Zr3Y4O12 (space group P-1, no. 2), P on the O site (P_{O}) (site 1 of 6), 1 in 24 by r2SCAN+D3(BJ) → total spin moment per cell 1 Bohr magnetons, maximum spin magnetic moment on a single atom 0.425 Bohr magnetons
Mg6SiO8 (space group Fm-3m, no. 225), Sb on the Mg site (Sb_{Mg}), 1 in 12 by DFT (PBEsol) (remark: doubtful) → total spin moment per cell 0.292 Bohr magnetons, maximum spin magnetic moment on a single atom 0.051 Bohr magnetons
ε-FeSi (space group P2_13, no. 198), Bi on the Si site (Bi_{Si}), 1 in 16 by DFT-LDA (remark: doubtful) → total spin moment per cell 0.986 Bohr magnetons
antifluorite Mg2Ge (space group Fm-3m, no. 225), P on the Mg site (P_{Mg}), 1 in 16 by r2SCAN meta-GGA (remark: doubtful) → total spin moment per cell 0.333 Bohr magnetons, maximum spin magnetic moment on a single atom 0.115 Bohr magnetons
In6N4PAs (space group P3m1, no. 156), O on the N site (O_{N}) (site 3 of 4), 1 in 12 by LAK (remark: doubtful) → total spin moment per cell 0.011 Bohr magnetons, maximum spin magnetic moment on a single atom 0.002 Bohr magnetons
Pd5VAs (space group P4/mmm, no. 123), neutral Pd-site vacancy (v_{Pd}) (12-fold site), 28-atom cell by HSE06 hybrid DFT (remark: doubtful) → total spin moment per cell 8.655 Bohr magnetons
CuAuK4As2 (space group C2/m, no. 12), Hg on the Au site (Hg_{Au}), 1 in 4 by DFT-LDA (remark: doubtful) → total spin moment per cell 0.490 Bohr magnetons, maximum spin magnetic moment on a single atom 0.049 Bohr magnetons
MnTiO4 (space group Cccm, no. 66), neutral Mn-site vacancy (V_{Mn}), 36-atom cell by DFT (PBEsol) → total spin moment per cell 11 Bohr magnetons, maximum spin magnetic moment on a single atom 2.362 Bohr magnetons
8H-ZnS (space group P6_3mc, no. 186), Ti on the Zn site (Ti_{Zn}) (site 4 of 4), 1 in 24 by DFT (PBEsol) → total spin moment per cell 1.93 Bohr magnetons, maximum spin magnetic moment on a single atom 1.306 Bohr magnetons
CoLaSrH6 (space group F-43m, no. 216), neutral La interstitial (La_{i}), 36-atom cell by rev-vdW-DF2 (remark: doubtful) → total spin moment per cell 6.649 Bohr magnetons
Ga5Al3P8 (space group Pm), neutral P vacancy (site 3 of 8), 32-atom cell by DFT (PBEsol) (remark: doubtful) → total spin moment per cell 0.333 Bohr magnetons, maximum spin magnetic moment on a single atom 0.035 Bohr magnetons
MnMg2CaSe4 (space group Fmmm, no. 69), Bi on the Se site (Bi_{Se}) (next to 1 Ca, 4 Mg and 1 Mn), 1 in 16 by DFT (PBEsol) → total spin moment per cell 1 Bohr magnetons, maximum spin magnetic moment on a single atom 4.260 Bohr magnetons